Simulation summary

Q: What does HSE give for Bi substituting for Ca in rock-salt CaO (Fm-3m) (1 in 16) (remark: doubtful: it includes the strain energy of another functional's geometry)?
A: The substitution energy is 7.17 eV.

Q: What does GGA-PBEsol give for the Au$_{6}$Ag$_{5}$Ge (001) surface (Immm, no. 71) (d$_{slab}$ = 18.3 Å)?
A: The near-Fermi-level density of states (DOS, window half-width ≈ 0.2 eV) is 0.295 states/eV per atom.

Task: estimate the HSE result for GaIn$_{2}$N$_{3}$ (Imm2, no. 44).
Answer: length of lattice vector b 10.24 angstrom, calculated density 6.742 g/cm^3, avg. NN distance r$_{NN}$ 2.020 angstrom and In–neighbour distance averaged over the 4 closest atoms 2.150 angstrom

Task: estimate the HSE result for the Ag$_{9}$Cu (101) surface (P4/m, no. 83) (d$_{slab}$ = 6.8 Å).
Answer: calculated bandgap energy 0.00 eV

Task: estimate the r²SCAN result for YAlCO (P63mc).
Answer: calculated largest energy gap near the Fermi level 1.676 eV and calculated E$_{gap}$ (HOMO-LUMO) 1.676 eV

Task: estimate the MACE-MPA-0 (machine-learned potential) result for Ta$_{3}$W$_{13}$ (Amm2, no. 38).
Answer: ΔH$_{f}$ -0.07 eV atom⁻¹

Q: What does PET-OMat-S+D3(BJ) (machine-learned potential) give for the $\mathrm{Cu_{Pd}}$ defect in K$_{2}$PdF$_{3}$Cl (Amm2, no. 38) (substitution level 1/4)?
A: The substitution energy is -0.44 eV.

Task: estimate the PET-OMAD-S+D3(BJ) (machine-learned potential) result for the In$_{2}$Al$_{2}$AsSb$_{3}$ (010) surface (P1, no. 1) (d$_{slab}$ = 11.0 Å).
Answer: E$_{surf}$ 0.74 J m⁻²

Q: What does DFT-LDA give for the CaAuInGa (110) surface (Cmc2$_{1}$, no. 36) (d$_{slab}$ = 8.3 Å) (remark: doubtful)?
A: The near-Fermi-level density of states (DOS, window half-width ≈ 0.2 eV) is 0.446 states/eV per atom.

Task: estimate the r²SCAN result for Nb substituting for Ti in BaSrTiSe4 (P21/m) (1 in 4).
Answer: total spin magnetic moment of the cell 1 μB and largest on-site spin moment 0.597 μB

Task: estimate the GGA-PBEsol result for the neutral $\mathrm{V_{Cu}}$ defect in CaMg$_{2}$Cu$_{4}$ (I4/mmm, no. 139) (28-atom cell, μ$_{i}$ = μ$_{i}$(pure element)).
Answer: defect formation enthalpy ΔH$_{f}$ 0.60 eV

Task: estimate the TASK result for the TaIrSi (001) surface (Pnma, no. 62) (d$_{slab}$ = 3.6 Å).
Answer: near-Fermi-level density of states (DOS, window half-width ≈ 0.2 eV) 0.866 states/eV per atom

Q: What does r²SCAN give for the MgCdSSe (100) surface (Pmn2$_{1}$, no. 31) (d$_{slab}$ = 6.2 Å)?
A: The ionisation energy is 6.21 eV.

Task: estimate the DFT-LDA result for LiCu$_{2}$TaSe$_{4}$ (P$\bar{4}$2m, no. 111).
Answer: calculated largest energy gap near the Fermi level 1.468 eV and calculated E$_{gap}$ (HOMO-LUMO) 1.468 eV

Q: What does HSE give for Ta6Ga5 (P63/mmc)?
A: The near-Fermi-level density of states (DOS, window half-width ≈ 0.4 eV) is 0.309 states/eV per atom.

Task: estimate the GGA-PBEsol result for Co$_{2}$Pt$_{3}$Ni (P4/mmm, no. 123).
Answer: ΔH$_{f}$ -0.09 eV atom⁻¹

Q: What does PBEsol+D3 give for a neutral O interstitial in KMgH9C2O10 (P-1) (46-atom cell)?
A: The total spin magnetic moment of the cell is 2 μB and the largest on-site spin moment is 1.570 μB.

Task: estimate the r²SCAN+rVV10 result for a sheet of NbV3Te8 (R-3m) (2 layers).
Answer: calculated bandgap energy 0.00 eV

Q: What does MS-B86bl give for the neutral $\mathrm{V_{Au}}$ defect in Ba$_{3}$Au (Cmcm, no. 63) (24 atoms/cell)?
A: The near-Fermi-level density of states (DOS, window half-width ≈ 0.4 eV) is 1.283 states/eV per atom.

Q: What does r²SCAN give for the (11-20) surface of BaNiGa2 (R-3m) (4.1 Å film)?
A: The E$_{surf}$ is 0.87 J m⁻².

Q: What does vdW-DF-cx give for the neutral $\mathrm{P_{Te}}$ defect (site 2 of 2) in La$_{4}$SnPTe$_{2}$ (P2/m, no. 10) (32 atoms/cell)?
A: The near-Fermi-level density of states (DOS, window half-width ≈ 0.4 eV) is 0.359 states/eV per atom.

Q: What does MACE-MPA-0 (machine-learned potential) give for Ca$_{2}$AgCu$_{2}$ (C2/c, no. 15)?
A: The ΔH$_{f}$ is -0.19 eV atom⁻¹.

Task: estimate the r²SCAN result for La$_{2}$Ir$_{3}$PdSi$_{4}$ (P$\bar{4}$m2, no. 115).
Answer: length of lattice vector a 4.241 angstrom and cell length c 9.923 angstrom

Q: What does r²SCAN+rVV10 give for Sn$_{2}$SeS (Pm, no. 6)?
A: The average volume per atom is 25.5 Å3/atom.